First-principles data

## Au3TaSeTe3 in R3m
DFT-LDA results
hole mass (harmonic mean over directions): 0.257 m_e

## CdZn4S3Te2 in R3m, (11-20) biaxial strain, ε = +0.75%
Stillinger-Weber (force field) results
energy relative to the unstrained cell: 1.214 meV/atom
mean in-plane stress, positive in tension: 1.057 GPa

## W2AlInO8 in Cm
HISS results
computed band gap: 2.56 eV

## NiAs-type SnCu, shear strain of +1.5% between the [0001] and [11-20] directions
HSE results
remark: without LO-TO splitting
highest zone-center phonon frequency: 225 cm-1